rhombohedral Zn25Fe2Se27 (R3m, rhombohedral), far pair by r2SCAN -> minimum Fe–Fe separation 6.941 Å
monoclinic Cr2Rh5 (C2/c, monoclinic) by PBEsol (remark: without LO-TO splitting) -> highest optical phonon frequency at Γ 273 1/cm
monoclinic Cu4Al7NiO16 (P2/m, monoclinic), far pair by r²SCAN+rVV10 (remark: doubtful: it includes the strain energy of another functional's geometry) -> pair interaction energy (negative = attractive) 0.574 eV
Sr2CaO3 (P-3m1) by HSE06 -> unit cell dimension a 3.559 Å, lattice parameter c 8.739 Å, mass per unit volume 4.561 g/cm3, ⟨d_NN⟩ 2.505 Å, minimum interatomic distance 2.460 Å
tetragonal Zr2MnIr2CuAl2 (P-4m2, tetragonal), Pt_Ir (site 1 of 2), 1 in 8 by r2SCAN -> energy of substitution -0.12 eV
monoclinic Sn3GeSi2 (Cm, monoclinic), In_Sn (site 2 of 6), 1 in 18 by r2SCAN (remark: doubtful: the k-mesh, or the interpolation on it, may be too coarse) -> energy of substitution 0.17 eV
Hg3Zn5S5Se3 (P3m1), neutral Se vacancy (next to 4 Zn), 48-atom cell, from the pure elements by HSE06 (remark: doubtful: it includes the strain energy of another functional's geometry) -> defect formation energy 3.85 eV
rhombohedral Mg4Pt3 (R-3m, rhombohedral), (0001) surface plane, 21.2 Å film by r²SCAN+SOC (remark: doubtful) -> mean density of states in a window of roughly ±0.2 eV centred on E_F 0.335 states/eV per atom
cubic TiPtCu4 (F-43m, cubic), Sc_Ti, 1 in 4 by PBEsol+DMFT -> maximum dynamically screened moment of a d shell in the paramagnetic state 0.113 μ_B, highest instantaneous on-site magnetic moment of the d electrons 1.652 μ_B
tetragonal Ba7BiSb2O2 (I4/mmm, tetragonal), V_Ba^0 (site 2 of 3), 24-atom cell by PBEsol -> mean density of states in a window of roughly ±0.4 eV centred on E_F 0.074 states/eV per atom
monoclinic aluminium thiophosphate (AlPS4) (C2/m, monoclinic), V_S^0 (3-fold site), 48-atom cell by BLYP+D3 -> calculated maximum bandgap in the neighbourhood of the Fermi energy 1.848 eV, calculated highest occupied to lowest unoccupied eigenvalue gap 1.848 eV
triclinic HfZrVTe2Se4 (P1, triclinic) by r²SCAN+D3(BJ) -> mean density of states in a window of roughly ±0.4 eV centred on E_F 0.402 states/eV per atom, spin polarisation in the vicinity of the Fermi level 59.81 %, highest spin moment of any atom 1.639 μ_B, E_mix (ref. HfZrVTe6 and HfZrVSe6, both R3) 7.648 meV/atom
La5Co2Sn (Fmmm) by HSE12s -> mean density of states in a window of roughly ±0.4 eV centred on E_F 0.819 states/eV per atom
MgVI4, v_I^0 (next to 2 Mg and 1 V) in a sheet, 36-atom cell by r2SCAN -> conduction band minimum below the vacuum level 3.17 eV
scheelite lutetium vanadate, Se_O, 6.25% Se by HSE06 -> unit cell dimension a 5.079 Å, lattice parameter c 11.32 Å, average nearest-neighbor distance at the doped site 2.251 Å, volume change per atom 6.863 %
NaLiPo (P4/nmm), Sb substituting for Po, 1 in 8 by DD-RSH-CAM (remark: doubtful) -> net magnetic moment of the simulation cell (spin only) 1 μ_B, highest spin moment of any atom 0.357 μ_B